A free-standing 2D crystal of CaH2O2 (biaxially strained in plane by -3%) was studied in DFT (PBE), where its separation of the outermost nuclei along the surface normal equals 4.295 Å, its distance from calcium to the closest atom in its first coordination shell equals 2.350 Å and its longest Ca–neighbour distance in the first coordination sphere equals 2.350 Å.
A free-standing 2D crystal of H2CdO2 (biaxially strained in plane by +1%) was studied in DFT (PBEsol), where its separation of the outermost nuclei along the surface normal equals 4.093 Å, its distance from cadmium to the closest atom in its first coordination shell equals 2.315 Å and its longest Cd–neighbour distance in the first coordination sphere equals 2.315 Å.
A free-standing 2D crystal of niobium(IV) oxide (NbO2) (+0.8% uniaxial strain along the shortest lattice vector) was studied in DFT (PBEsol), where its separation of the outermost nuclei along the surface normal equals 2.338 Å.
Within DFT (PBEsol), a free-standing 2D crystal of WReO6 (biaxially strained in plane by +0.5%) is found to have a separation of the outermost nuclei along the surface normal of 6.219 Å and a longest O–neighbour distance in the first coordination sphere of 1.965 Å.